| crystal | system | method | remark | energy to move that O into the electrode [eV] |
|---|---|---|---|---|
| a shorted capacitor of polar (Pca21) HfO2 (001) between Si-ended MoSi2(001) electrodes | 8 cation planes thick, tetragonal MoSi2 strained to fit the film, abrupt single-domain model, polarization counted from cubic fluorite, polarized from bottom to top, with one O moved from the film's outermost layer into the electrode at the top interface, one per 52 Å², neutral cell | r2SCAN+rVV10 | this method missed its lab check | 4.77 |